{"compound": "the gas-phase dissociative ionization e⁻ + i-C3F7I → i-C3F7⁺ + I + 2 e⁻", "system": "parent molecule: heptafluoro-2-iodopropane", "method": "ωB97M-V//ωB97X-D3(BJ)", "thermochemical threshold Eth(0 K) [eV]": 12.01}
{"compound": "the gas-phase dissociative ionization e⁻ + Rh(thd)(CO)2 → Rh(CO)2 + thd⁺ (rearranged) + 2 e⁻", "system": "thd: 2,2,6,6-tetramethyl-3,5-heptanedionato", "method": "PBE0-D3(BJ)//ωB97X-D3(BJ)", "remark": "not checked against measurements", "thermochemical threshold Eth(0 K) [eV]": 10.27}
{"compound": "the gas-phase dissociative electron attachment e⁻ + ZrCl2(NH2) → ZrCl(NH2)⁻ + Cl", "method": "ωB97M-V//ωB97X-D3(BJ)", "remark": "not checked against measurements", "thermochemical threshold Eth(0 K) [eV]": 4.43}
{"compound": "the gas-phase dissociative electron attachment e⁻ + CF3SO3H → CF3SO2 + OH⁻", "system": "parent molecule: trifluoromethanesulfonic acid", "method": "B2GP-PLYP-D3(BJ)//ωB97X-D3(BJ)", "remark": "not checked against measurements", "thermochemical threshold Eth(0 K) [eV]": 1.90}
{"compound": "dissociative electron capture by gaseous YOF to give YO + F⁻", "method": "B2GP-PLYP-D3(BJ)//ωB97X-D3(BJ)", "remark": "not checked against measurements", "thermochemical threshold Eth(0 K) [eV]": 2.50}
{"compound": "gas-phase electron-impact dissociative ionization IrOBr4 + e⁻ → O⁺ + IrBr4 + 2e⁻", "method": "CCSD(T)//ωB97X-D3(BJ)", "remark": "not checked against measurements; some of this molecule's thresholds have a large triples correction; a ground state's spin is unsure", "thermochemical threshold Eth(0 K) [eV]": 16.67}
{"compound": "gas-phase DEA pathway from WCl(NH2) to the fragment anion NH2⁻ and its neutral counterpart WCl", "method": "CCSD(T)//ωB97X-D3(BJ)", "remark": "not checked against measurements; a ground state's spin is unsure", "thermochemical threshold Eth(0 K) [eV]": 3.46}
{"compound": "the gas-phase dissociative electron attachment e⁻ + As(SiMe3)Cl2 → As(SiMe3)Cl⁻ + Cl", "method": "B2GP-PLYP-D3(BJ)//ωB97X-D3(BJ)", "remark": "not checked against measurements", "thermochemical threshold Eth(0 K) [eV]": 1.49}
{"compound": "dissociative electron capture by gaseous C2F3Cl to give CF2CCl + F⁻", "system": "parent molecule: chlorotrifluoroethylene", "method": "CCSD(T)//ωB97X-D3(BJ)", "remark": "not checked against measurements", "thermochemical threshold Eth(0 K) [eV]": 1.69}
{"compound": "the gas-phase dissociative electron attachment e⁻ + YCl3(AsH3) → YCl2(AsH3) + Cl⁻", "method": "PBE0-D3(BJ)//ωB97X-D3(BJ)", "remark": "not checked against measurements", "thermochemical threshold Eth(0 K) [eV]": 2.11}
{"compound": "gas-phase ion-pair formation e⁻ + TiCp(OH)2 → TiCp(OH)⁺ + OH⁻ + e⁻", "method": "B2GP-PLYP-D3(BJ)//ωB97X-D3(BJ)", "remark": "not checked against measurements", "thermochemical threshold Eth(0 K) [eV]": 9.18}
{"compound": "gas-phase dissociative electron attachment e⁻ + Ru(MeCp)(NH2) → Ru(NH2) + MeCp⁻", "method": "r2SCAN-D4//ωB97X-D3(BJ)", "remark": "not checked against measurements", "thermochemical threshold Eth(0 K) [eV]": 2.89}
{"compound": "dissociative electron capture by gaseous MoCl5(NH2) to give MoCl4(NH2)⁻ and atomic chlorine", "method": "ωB97M-V//ωB97X-D3(BJ)", "remark": "not checked against measurements; far from the other functionals", "thermochemical threshold Eth(0 K) [eV]": -3.06}
{"compound": "gas-phase dissociative ionization e⁻ + SiMe2(vinyl) → SiMe2⁺ + C2H3 + 2 e⁻", "method": "r2SCAN-D4//ωB97X-D3(BJ)", "remark": "not checked against measurements", "thermochemical threshold Eth(0 K) [eV]": 10.73}
{"compound": "dissociative electron capture by gaseous InOI to give InI⁻ and atomic oxygen", "method": "ωB97M-V//ωB97X-D3(BJ)", "remark": "not checked against measurements", "thermochemical threshold Eth(0 K) [eV]": 1.55}
{"compound": "reaction WFCl4(g) + e⁻ → WCl4⁺(g) + F(g) + 2e⁻", "method": "ωB97M-V//ωB97X-D3(BJ)", "remark": "not checked against measurements", "thermochemical threshold Eth(0 K) [eV]": 12.49}
{"compound": "gas-phase dissociative electron attachment e⁻ + WCp(CO)2 → WCp(CO)⁻ + CO", "method": "ωB97M-V//ωB97X-D3(BJ)", "remark": "not checked against measurements; a ground state's spin is unsure; spin-contaminated", "thermochemical threshold Eth(0 K) [eV]": 1.37}
{"compound": "the gas-phase ion-pair formation e⁻ + TaCl2Br → TaCl2⁺ + Br⁻ + e⁻", "method": "r2SCAN-D4//ωB97X-D3(BJ)", "remark": "not checked against measurements; a ground state's spin is unsure", "thermochemical threshold Eth(0 K) [eV]": 8.52}
{"compound": "Fe(CO)⁻ + NO channel of dissociative attachment to Fe(CO)(NO) in the gas phase", "method": "CCSD(T)//ωB97X-D3(BJ)", "remark": "not checked against measurements; some of this molecule's thresholds have a large triples correction", "thermochemical threshold Eth(0 K) [eV]": 1.11}
{"compound": "gas-phase ion-pair dissociation e⁻ + GeCl2(NH2)2 → GeCl(NH2)2⁺ + Cl⁻ + e⁻", "method": "PBE0-D3(BJ)//ωB97X-D3(BJ)", "remark": "not checked against measurements", "thermochemical threshold Eth(0 K) [eV]": 7.39}
{"compound": "gas-phase ion-pair dissociation e⁻ + RuOI2 → RuOI⁺ + I⁻ + e⁻", "method": "ωB97M-V//ωB97X-D3(BJ)", "remark": "not checked against measurements; a ground state's spin is unsure; spin-contaminated", "thermochemical threshold Eth(0 K) [eV]": 8.25}
{"compound": "the gas-phase dissociative electron attachment e⁻ + SnCl(NMe2)2 → Sn(NMe2)2 + Cl⁻", "method": "ωB97M-V//ωB97X-D3(BJ)", "remark": "not checked against measurements", "thermochemical threshold Eth(0 K) [eV]": -1.32}
{"compound": "gas-phase dissociative ionization e⁻ + SnH(NMe2) → SnH + NMe2⁺ + 2 e⁻", "method": "CCSD(T)//ωB97X-D3(BJ)", "remark": "not checked against measurements; a ground state's spin is unsure; the ion is taken intact, though it has a lower isomer", "thermochemical threshold Eth(0 K) [eV]": 11.73}
{"compound": "gas-phase dissociative ionization e⁻ + ZrCl3(OSiMe3) → ZrCl3⁺ + OSiMe3 + 2 e⁻", "method": "PBE0-D3(BJ)//ωB97X-D3(BJ)", "remark": "not checked against measurements", "thermochemical threshold Eth(0 K) [eV]": 13.47}